DFT results

Task: estimate the GW (G0W0 from r2SCAN) result for a Hf atom occupying a Hg lattice site in Cu2HgS4Si (Pmn21) (1 in 4).
Answer: calculated largest eigenvalue gap in the neighborhood of the Fermi level 1.032 eV and calculated HOMO-LUMO gap 1.032 eV

Q: What does SCAN+rVV10 give for a (11-20)-oriented Al4As3P surface (P3m1) (6.0 Å film)?
A: The conduction band minimum below the vacuum level is 4.44 eV.